Computed values

When gaseous As(CF3)⁻ (doublet, anion of: (trifluoromethyl)arsenic) is calculated with ωB97X-D3(BJ), the net atomic charge of arsenic in the Hirshfeld scheme is -0.58 e, the Hirshfeld charge on the CF₃ group is -0.41 e, the Hirshfeld atomic spin population of arsenic is 0.91 and the Hirshfeld α − β electron population of the CF₃ ligand is 0.09.
We ran ωB97X-D3(BJ) on gaseous AsHF2 (name: difluoroarsine) and found that its net atomic charge of arsenic in the Hirshfeld scheme is 0.43 e, its net atomic charge of hydrogen in the Hirshfeld scheme is -0.02 e and its Hirshfeld charge q(F) per atom is -0.20 e.
When gaseous AsFBr2⁺ (doublet, cation of: dibromofluoroarsine) is calculated with ωB97X-D3(BJ), the net atomic charge of arsenic in the Hirshfeld scheme is 0.62 e, the net atomic charge of fluorine in the Hirshfeld scheme is -0.08 e, the Hirshfeld charge q(Br) per atom is 0.23 e, the Hirshfeld atomic spin population of arsenic is 0.44, the Hirshfeld atomic spin population of fluorine is 0.08 and the Hirshfeld spin density on each bromine atom is 0.24.
When gaseous As(CF3) (name: (trifluoromethyl)arsenic) is calculated with ωB97X-D3(BJ), the net atomic charge of arsenic in the Hirshfeld scheme is 0.15 e, the Hirshfeld charge on the CF₃ group is -0.15 e, the Hirshfeld atomic spin population of arsenic is 1.86 and the Hirshfeld α − β electron population of the CF₃ ligand is 0.14.
We ran ωB97X-D3(BJ) on gaseous As(CF3)3⁺ (doublet, cation of: tris(trifluoromethyl)arsine) and found that its net atomic charge of arsenic in the Hirshfeld scheme is 0.48 e, its Hirshfeld charge on each trifluoromethyl ligand is 0.17 e, its Hirshfeld atomic spin population of arsenic is 0.72 and its Hirshfeld spin population on each trifluoromethyl ligand is 0.09.
We ran ωB97X-D3(BJ) on gaseous As(OH)3⁻ (doublet, in loosely held pieces, anion of: trihydroxyarsine) and found that its net atomic charge of arsenic in the Hirshfeld scheme is -0.06 e and its Hirshfeld atomic spin population of arsenic is 0.73.
We ran ωB97X-D3(BJ) on gaseous As(NCO)3⁺ (doublet, cation of: tris(isocyanato)arsine) and found that its net atomic charge of arsenic in the Hirshfeld scheme is 0.74 e, its Hirshfeld charge on each isocyanato ligand is 0.08 e, its Hirshfeld atomic spin population of arsenic is 0.45 and its Hirshfeld spin population on each isocyanato ligand is 0.18.
We ran ωB97X-D3(BJ) on gaseous As(vinyl)2⁻ (singlet, anion of: divinylarsenic) and found that its net atomic charge of arsenic in the Hirshfeld scheme is -0.27 e and its Hirshfeld charge on each vinyl ligand is -0.36 e.
We ran ωB97X-D3(BJ) on gaseous AsCl2Br (name: bromodichloroarsine) and found that its net atomic charge of arsenic in the Hirshfeld scheme is 0.34 e, its Hirshfeld charge q(Cl) per atom is -0.12 e and its net atomic charge of bromine in the Hirshfeld scheme is -0.10 e.
When gaseous As(OMe)⁻ (doublet, anion of: methoxoarsenic) is calculated with ωB97X-D3(BJ), the net atomic charge of arsenic in the Hirshfeld scheme is -0.61 e, the total Hirshfeld charge of the OCH₃ ligand is -0.39 e, the Hirshfeld atomic spin population of arsenic is 0.89 and the Hirshfeld α − β electron population of the CH3O fragment is 0.11.
We ran ωB97X-D3(BJ) on gaseous AsN (name: arsenic mononitride) and found that its net atomic charge of arsenic in the Hirshfeld scheme is 0.31 e and its net atomic charge of nitrogen in the Hirshfeld scheme is -0.31 e.
We ran ωB97X-D3(BJ) on gaseous As(NMe2) (name: (dimethylamido)arsenic) (remark: a ground state's spin is unsure) and found that its net atomic charge of arsenic in the Hirshfeld scheme is 0.06 e, its dimethylamido ligand charge (Hirshfeld) is -0.06 e, its Hirshfeld atomic spin population of arsenic is 1.66 and its dimethylamido ligand spin population from Hirshfeld analysis is 0.34.
When gaseous AsH2Br (name: bromoarsine) is calculated with ωB97X-D3(BJ), the net atomic charge of arsenic in the Hirshfeld scheme is 0.16 e, the Hirshfeld charge q(H) per atom is -0.01 e and the net atomic charge of bromine in the Hirshfeld scheme is -0.14 e.
When gaseous AsO2Br⁻ (doublet, anion of: bromodioxoarsenic) is calculated with ωB97X-D3(BJ), the net atomic charge of arsenic in the Hirshfeld scheme is 0.29 e, the Hirshfeld charge q(O) per atom is -0.47 e, the net atomic charge of bromine in the Hirshfeld scheme is -0.34 e, the Hirshfeld atomic spin population of arsenic is 0.37, the Hirshfeld spin density on each oxygen atom is 0.23 and the Hirshfeld atomic spin population of bromine is 0.16.
We ran ωB97X-D3(BJ) on gaseous AsOF2⁻ (singlet, anion of: difluorooxoarsenic) and found that its net atomic charge of arsenic in the Hirshfeld scheme is 0.19 e, its net atomic charge of oxygen in the Hirshfeld scheme is -0.55 e and its Hirshfeld charge q(F) per atom is -0.32 e.
We ran ωB97X-D3(BJ) on gaseous AsH2(NEtMe)⁺ (doublet, cation of: (ethylmethylamino)arsine) (remark: the ion is at best metastable) and found that its net atomic charge of arsenic in the Hirshfeld scheme is 0.38 e, its q_Hirshfeld of each terminal H on the central As is 0.04 e, its sum of Hirshfeld atomic charges over the ethylmethylamido ligand is 0.55 e, its Hirshfeld atomic spin population of arsenic is 0.13, its Hirshfeld spin population on each terminal H atom bonded to the central As is 0.03 and its Hirshfeld spin on the ethylmethylamide ligand is 0.82.
When gaseous AsH2(OEt)⁺ (doublet, cation of: ethoxyarsine) is calculated with ωB97X-D3(BJ), the net atomic charge of arsenic in the Hirshfeld scheme is 0.62 e, the q_Hirshfeld of each terminal H on the central As is 0.08 e, the Hirshfeld charge on the ethoxy ligand is 0.20 e, the Hirshfeld atomic spin population of arsenic is 0.57, the Hirshfeld spin population on each terminal H atom bonded to the central As is 0.07 and the Hirshfeld spin population of the ethoxide ligand is 0.30.
When gaseous As(SiH3) (name: (silyl)arsenic) is calculated with ωB97X-D3(BJ), the net atomic charge of arsenic in the Hirshfeld scheme is 0.01 e, the total charge of the silyl moiety in the Hirshfeld scheme is -0.01 e, the Hirshfeld atomic spin population of arsenic is 1.79 and the spin population on the SiH3 fragment from Hirshfeld analysis is 0.21.